Computed values

Calculations on C on Si's site next to interstitial F in diamond cubic Si in Fd-3m (net spin 1 μB at charge 0 and 0 μB at charge -1, in a metastable form at charge -1) with HSE06 (remark: one charge is never the lowest (negative U); one charge would lose its carrier to a band; from an extrapolated curve; such values missed their lab check) yield a reorganisation energy λ for q = -1, starting at the q = 0 equilibrium geometry of 0.13 eV and a Huang–Rhys factor S for relaxation in charge state -1 from the geometry of charge state 0 of 5.2.